Simulation summary

Task: estimate the rev-vdW-DF2 result for the reaction Ru(chd)(CO)3* → Ru(chd)(CO)2* + CO* on Ru(0001) precovered with 3.8 NH per nm² (1.59 nm² cell, chd: 1,3-cyclohexadiene).
Answer: Ru–C distance in the transition state, breaking bond 2.67 Å, magnitude of the imaginary frequency at the transition state in the rigid-slab approximation 113 cm-1, net QTAIM charge on the adsorbate in the transition state -1.35 e and ZPE difference between transition state and initial state -0.01 eV